{"compound": "HfIrCu", "space_group": "Cmcm", "system": "+0.8% isotropic strain within the (010) plane", "method": "PET-OMat-S (machine-learned potential)", "average volume per atom [A^3/atom]": 16.4}